First-principles data

crystal; symmetry; case; theory; result
BiYNa₂Te₃Se; Pm; ε_biax = +1% in the (010) plane; r²SCAN; "energy relative to the unstrained cell 1.193 meV/atom; mean in-plane stress, positive in tension 0.608 GPa"
Ga₂Ni₃Ba; P6/mmm; -; GGA-PBEsol; formation energy -0.34 eV/atom